First-principles data

Task: estimate the HSE06 ΔSCF on r²SCAN geometries result for an O atom (neighbours Zn at 1.96 Å (which has 4 O), In at 2.04 Å (6 O), In at 2.09 Å (6 O); 2.54 Å from the defect) at interstitial H (charge -1; as H on metal; nearest metals Ga at 1.7 Å, Zn at 1.8 Å, Ga at 2.5 Å, In at 2.9 Å and In at 3.2 Å) in amorphous InGaZnO4 (cooled at 3 K/ps) (remark: not checked against measurements; a learned potential made the glass; usually not the lowest form at this charge; without the cell's charged background, about 0.2 eV higher per unit of positive charge).
Answer: O 1s BE shift vs. mean O BE of the defect-free film -1.16 eV